With HSE06, we obtain for the Mg-N pair (MgZr–NO) in monoclinic ZrO2 (space group P2_1/c) (charge +2, spin 1/2, on the O site with 3 Zr at a mean 2.09 Å, about C1 symmetry, nucleus: Zr with 7 O at 2.09 to 2.28 Å, 3.31 Å from the atom with the most spin) (remark: the isotropic part is numerically unsure by about 3 MHz; the isotropic part lacks core polarization) an isotropic ⁹¹Zr HFCC of -17.1 MHz.

With PBEsol on HSE06 geometries, we obtain for Al on Hf's site next to Ga on Hf's site in HfZrO4 (space group Pc) (polar orthorhombic phase, Hf and Zr in alternate (001) planes, charge -1, spin 1/2, about C1 symmetry, nucleus: Zr with 7 O at 2.05 to 2.34 Å, 3.5 Å from the atom with the most spin) (remark: this charge is never the stable one; the isotropic part is numerically unsure by about 3 MHz; the isotropic part lacks core polarization) an isotropic ⁹¹Zr HFCC of 3.78 MHz.